| Formula | Space group | Case | Method | Remark | Result | lab value |
|---|---|---|---|---|---|---|
| hexagonal Zr4SiC2P | P-6m2, #187 | - | PBEsol | - | calculated density 5.963 g/cm³; mean nearest-neighbour distance 2.420 Å; unit-cell parameter a 3.358 Å; cell length c 12.77 Å; average nearest-neighbor distance at the 6-coordinate Si site 2.824 Å | - |
| monoclinic ordered Sn0.5Ge0.25Si0.25 | C2, #5 | +2.4% [100] uniaxial strain, lateral dimensions fixed | HSE06 | doubtful | calculated E_gap 0.38 eV | - |
| orthorhombic YSO | Cmce, #64 | - | PET-MAD-S 1.6+D3(BJ) (machine-learned potential) | - | B0 106 GPa | - |
| triclinic Sr2Al2Si2P3N3 | P1, #1 | - | vdW-DF3-opt1 | doubtful | hole eff. mass (directional harmonic avg.) 0.662 m_e | - |
| As2O3 | R3m | - | HSE06+D3 | - | unit-cell parameter a 5.298 Å; cell length c 11.39 Å; calculated density 3.560 g/cm³; mean nearest-neighbour distance 1.795 Å | As2O3 (cubic, Fd-3m): density 3.87 g/cm³ |
| rhombohedral Al5P2AsSb2 | R3m, #160 | -3% isotropic strain within the (0001) plane | HISS+SOC | - | mean atomic volume 23.0 Å^3/atom | - |
| ZrTi2AgN | P4/mmm | +2% uniaxial strain along [110] | PBEsol | - | mean atomic volume 15.1 Å^3/atom | - |
| rhombohedral Ti2CrN | R-3m, #166 | - | LDA | - | net spin moment 0.12 μ_B/atom | - |
| KSrHgSb | F-43m | - | PET-MAD-S 1.6 (machine-learned potential) | - | isotropic aggregate VP 2.848 km s⁻¹; transverse elastic wave velocity in the polycrystal 1.621 km s⁻¹; θD from elastic constants 166.6 K | - |
| rhombohedral WNi4 | R-3m, #166 | using the WPd4 cell parameters | PBEsol+DMFT | - | highest long-lived on-site d-electron moment in the paramagnetic (PM) phase 0.611 μ_B; maximum instantaneous local moment of a d shell 1.071 μ_B; QP mass enhancement 2.678 | - |
| hexagonal Y2Ni2GeSi | P-6m2, #187 | - | PBEsol+U | - | density of states within about 0.2 eV of the Fermi energy 0.898 states/eV per atom | - |
| monoclinic Sc2InAlN4 | P2/m, #10 | +2.4% uniaxial strain parallel to [100] | r²SCAN | - | mean atomic volume 11.2 Å^3/atom | - |
| tetragonal Sr2AlO3H | I4mm, #107 | (110) plane strained biaxially by +3%, remaining dimensions unchanged | r²SCAN | - | mean nearest-neighbour distance 2.165 Å; shortest Sr nearest-neighbour distance 2.543 Å; longest Sr–neighbour distance in the first coordination sphere 2.781 Å | - |
| trigonal Ti6O | P-31m, #162 | -1% isotropic strain within the (11-20) plane | SevenNet-l3i5 (machine-learned potential) | without LO-TO splitting | highest phonon wavenumber at q = 0 (without LO–TO splitting) 432 1/cm | - |
| trigonal RbKPtC2 | P3m1, #156 | - | LDA | doubtful | hole eff. mass (directional harmonic avg.) 0.449 m_e | - |
| YSi2 | P6/mmm | +1.2% shear strain between [0001] and [1-100] | r²SCAN | - | mean nearest-neighbour distance 2.593 Å; shortest Y nearest-neighbour distance 3.067 Å; longest Y–neighbour distance in the first coordination sphere 3.103 Å | - |